crystal  space group  theory  result
ordered Mg0.5Hg0.5Te  R3m, #160  r2SCAN shifted to the HSE06 gap with spin–orbit coupling  n∞ 2.86; high-frequency dielectric constant ε∞ 8.19; index of refraction n for 589 nm light 2.94; birefringence in the long-wavelength limit 0.160; birefringence (λ = 589 nm) 0.108; optical absorption edge at 1 μm⁻¹ (direct transitions only) 0.79 eV
strontium tin sulfide SrSnS2  Pmc21, #26  r2SCAN+rVV10 shifted to the HSE06 gap  n∞ 3.01; high-frequency dielectric constant ε∞ 9.09; index of refraction n for 589 nm light 3.41; birefringence in the long-wavelength limit 0.523; birefringence (λ = 589 nm) 0.867; optical absorption edge at 1 μm⁻¹ (direct transitions only) 0.99 eV
CdSb2O4  C2/m, #12  r2SCAN+rVV10 shifted to the HSE06 gap  n∞ 2.17; high-frequency dielectric constant ε∞ 4.72; index of refraction n for 589 nm light 2.26; birefringence in the long-wavelength limit 0.138; birefringence (λ = 589 nm) 0.163; νd 17
Ba2FeScAsO3  P4/nmm  r2SCAN shifted to the HSE06 gap  n∞ 2.61; high-frequency dielectric constant ε∞ 6.81; index of refraction n for 589 nm light 3.16; birefringence in the long-wavelength limit 0.367; birefringence (λ = 589 nm) 1.301; optical absorption edge at 1 μm⁻¹ (direct transitions only) 1.44 eV